Calculated properties

(101)-oriented AuIr₂Si₂ surface (I4/mmm), 6.9 Å thick film | BEEF-vdW | DOS within ~0.2 eV of EF 0.422 states/eV per atom
(100)-oriented Ba₄LaO₅ surface (I4), 4.3 Å thick film | PBEsol | DOS within ~0.2 eV of EF 0.274 states/eV per atom
(101)-oriented CoSn₄ surface (P4/nbm), 8.3 Å thick film | SOGGA | DOS within ~0.2 eV of EF 0.605 states/eV per atom
CaCuZnAl (R3m), (11-20) surface, 6.4 Å film | PBEsol | DOS within ~0.2 eV of EF 0.567 states/eV per atom
Co2PtPd (P4/nmm), (100) surface, 5.3 Å film | PBEsol | DOS within ~0.2 eV of EF 1.094 states/eV per atom | spin polarization near the Fermi level -60.00 % | maximum site-projected spin moment 2.036 Bohr magnetons
(101̄1)-oriented hcp Sn surface, 10.2 Å thick film | MS-PBEl | DOS within ~0.2 eV of EF 0.617 states/eV per atom
(110)-oriented AuTiZn₂ surface (F4̄3m), 8.8 Å thick film | HSE06 | DOS within ~0.2 eV of EF 0.406 states/eV per atom
Au8Ag3Al2 (Cmmm), (010) surface, 22.4 Å film | HSE12 | DOS within ~0.2 eV of EF 0.254 states/eV per atom